Within r2SCAN, rhombohedral HfLu<sub>2</sub>O<sub>6</sub>Sr [R-3] is found to have a volume of 14.9 Å³/atom.
Within r2SCAN, tetragonal InPd<sub>3</sub>Y<sub>2</sub> [P4/mmm] is found to have a volume of 20.2 Å³/atom.